| formula | space group | system | method | remark | result |
|---|---|---|---|---|---|
| BeZnGe2As4 | I-4 | - | PBEsol | doubtful | mean electronic relative permittivity 14.80; long-wavelength refractive index (mean over directions) 3.848 |
| Co-Ni compound CoNi2 | C2/c | - | MEAM (force field) | without LO-TO splitting | top optical phonon 311 cm-1 |
| PtPd2Te6 | P-3m1 | - | v2-sregTM | - | density of states within about 0.4 eV of the Fermi level 0.453 states/eV per atom |
| cesium bismuth fluoride (Cs2BiF6) | P-3m1 | - | PBEsol | - | elastic constant C44 10.40 GPa; Poisson's ratio (Hill average) 0.305; longitudinal speed of sound in a polycrystal 2.499 km/s; transverse speed of sound in a polycrystal 1.323 km/s; elastic Debye temperature 161.4 K |
| chalcopyrite silver gallium selenide | I-42d | cadmium-for-silver substitution (Cd_Ag), 1 of 8 replaced | PBEsol | - | calculated gap between filled and empty levels 0.000 eV |
| lanthanum copper palladium antimonide (LaCuPdSb2) | Cmme | silicon-for-antimony substitution (Si_Sb) (4-fold site), 1 of 12 replaced | PET-OMAD-S (machine-learned potential) | - | substitution energy -0.09 eV |
| (101)-oriented RbSrCl2Br surface | P4/mbm | slab thickness = 9.4 Å | HSE06 | - | surface energy 0.23 J/m2 |
| In3Se2S2 | Imma | - | r2SCAN | - | mean distance from Se to its 4 nearest neighbours 2.762 Å |
| aluminum oxychloride (AlOCl) | Pca21 | nanosheet, 1-layer slab | rMS-RPBEl | - | electron affinity 3.12 eV |
| MoN | P3m1 | W substituting for Mo, 1 in 18 | r2SCAN | - | substitution energy 0.38 eV |
| calcium copper arsenide (CaCuAs) | P31m | neutral copper-on-arsenic antisite (Cu_As) (next to 3 Ca and 6 Cu), calculated in a cell of 27 atoms | r2SCAN | - | mean outward shift of the defect site's first shell of neighbours -0.088 Å; largest shift of a host atom 0.129 Å |
| calcium vanadium oxide (CaV2O5) | Pmmn | indium-for-vanadium substitution (In_V), 1 of 8 replaced | r2SCAN | not the ground state | lattice constant a 3.595 Å; lattice constant b 11.36 Å; lattice constant c 4.979 Å; mean distance from the doped site to its nearest neighbour 1.961 Å; change in volume per atom 1.689 % |